Formula & Space group & System & Theory & ²⁷Al nuclear quadrupole coupling constant (NQCC) [MHz] & Spin density integrated over the atom's Voronoi cell [electrons] \\
\hline
alpha-aluminum oxide & R-3c & Ag interstitial, charge +2, spin 1/2, about Ci symmetry, nucleus: Al with 6 O at 1.82 to 1.99 Å, 3.71 Å from the atom with the most spin, mean of 2 alike & r²SCAN on HSE06 geometries & -2.87 & 0.002 \\